formula; space group; system; theory; average nearest-neighbor outward relaxation at the defect site [Å]; max. displacement of host atoms [Å]
rhombohedral Zn₂SSe; R3m; neutral sulfur on the selenium site, supercell size: 28 atoms; r2SCAN; -0.085; 0.095